GeSi$_3$ (P$\bar{4}$m2, No. 115), $\mathrm{B_{i}}$, alloy with an ordered atomic arrangement by DFT (r2SCAN) (remark: the guest may have taken a host atom's site; this charge state isn't settled) → distance from the B atom to its nearest neighbour, Si (charge +1) 2.05 Å